Computed values

Cu4BaRaAs4 in P4/mmm, No. 123
functional: r²SCAN
hyperbolic window width ΔE: 0.26 eV
metric chroma (C*): 9
color coordinate L*: 66
a* (CIE 1976 L*a*b*): -1
color coordinate b*: 9
minimum plasma energy over polarizations: 2.47 eV

ThSiSe in I4/mmm
functional: r2SCAN+rVV10
hyperbolic window width ΔE: 0.87 eV
metric chroma (C*): 6
color coordinate L*: 66
a* (CIE 1976 L*a*b*): -1
color coordinate b*: -6
minimum plasma energy over polarizations: 0.67 eV

Al7Be2C in P-3m1, No. 164
functional: r²SCAN
hyperbolic window width ΔE: 0.00 eV
metric chroma (C*): 4
color coordinate L*: 91
a* (CIE 1976 L*a*b*): -2
color coordinate b*: -3
minimum plasma energy over polarizations: 8.94 eV

InCu4Mg in F-43m, No. 216
functional: r²SCAN
hyperbolic window width ΔE: 0.00 eV
metric chroma (C*): 2
color coordinate L*: 85
a* (CIE 1976 L*a*b*): -1
color coordinate b*: -1
minimum plasma energy over polarizations: 6.89 eV